DFT results

PBEsol (partly with r2SCAN force constants) + T-matrix and Boltzmann transport predicts that Pd on C's site in C [Fd-3m] (charge +1, 1 unpaired electron, no free-carrier scattering, 1e20 defects/cm³) (remark: the same calculation in r2SCAN missed its lab check on dopants that give free carriers; leaves out scattering by the defect's spin or reorientation; rough, as its spin state depends on the k-points) has a reduction in lattice thermal conductivity at 300 K of 84 % and an increase in inverse thermal conductivity at 300 K of 2.3 m K/kW.
DFT (LDA) predicts that P42/nmc-phase ZrO2 whose cation sites are 6.25% Y and whose O sites are 1.56% vacant, the vacancies compensating the dopant (clamped to the polar phase's (001) plane at +1% biaxial strain, in its own lowest orientation, one quasi-random Zr30Y2O63 cell) (remark: the same calculation in r2SCAN+rVV10 missed its lab check) has an energy relative to the polar orthorhombic Pca2_1 film of 8.8 meV per formula unit.
r2SCAN with HSE06 band edges + a polaron self-interaction correction predicts that B_Y in cubic O3Y2 (on the 8a site with 6 O neighbours at a mean 2.28 Å) (remark: such peaks were too low in GaN) has a free-to-bound emission peak (radiative electron capture, initial q = +1) of 3.16 eV.
r2SCAN+rVV10//rev-vdW-DF2 gives Al(N(CH3)2)3Cl adsorbed on Al-terminated θ-CuAl2(001) (remark: the same calculation in rev-vdW-DF2 missed its lab check) a ΔE_form, energy zero set by solid Al and CH4, NH3, HCl and H2 gases of 0.76 eV.
DFT-r2SCAN gives H_i-H_i in 2H-Se2W (2H polytype, at the measured lattice, charge 0, Ci but nearly C2h symmetry, atom: one of the defect's two H, with 1 H as neighbours) an Einstein frequency along the stiffest axis (all other atoms fixed) of 2973 1/cm, a ν̃_E (intermediate-stiffness axis, all other atoms fixed) of 569 1/cm and an Einstein wavenumber along the softest principal axis (all other atoms fixed) of 442 1/cm.
r2SCAN+rVV10 gives a free-standing (001) film of 6 cation layers cut from monoclinic (P21/c) ZrO2 (with 1 × (O added as a peroxide) on each face per 27 Å² cell) (remark: not checked against measurements) a Δd_1,2/d_bulk (cation layers counted from the surface, average of both surfaces) of 1.0 %, a Δd_2,3/d_bulk (cation layers counted from the surface, average of both surfaces) of 1.4 % and a Δd_3,4/d_bulk (cation layers counted from the surface, average of both surfaces) of 1.2 %.
binary-encounter-Bethe (BEB) theory on Hartree-Fock orbitals with an ωB97M-V threshold predicts that gaseous Mo(O)EtCl (name: chloro(ethyl)oxomolybdenum) (remark: not checked against measurements; Hartree-Fock's electronic state may differ from DFT's; a ground state's spin is unsure) has a peak electron-impact total ionization cross section (TICS) of 14.4 Å² and an electron energy E_max at peak ionization cross section of 77 eV.
transition-state theory on rev-vdW-DF2//r2SCAN+rVV10 gives MoCl5 adsorbed on a full inhibitor layer of butanethiol (bound by BuSH + OH* → C4H9S* + H2O; 3.3 per nm²) on amorphous HfO2 with 6.7 OH per nm² (1.19 nm² cell, gas at 10 Pa) (remark: not checked against measurements; one patch of a glass that a learned potential made; with estimated vibrations) a log₁₀ of the equilibrium fractional surface coverage of the undissociated molecule at 400 °C, reactions excluded of -4.9.